DFT results

homoepitaxial Cu adatom at a close-packed step of Cu(100), Co solute atoms sitting in every other site of the step edge by RPBE (remark: the same calculation in r2SCAN+rVV10 missed its lab check on metal adatoms; the added element's arrangement is assumed) => adsorption energy at the step's foot, from the free atom (negative if bound) -2.873 eV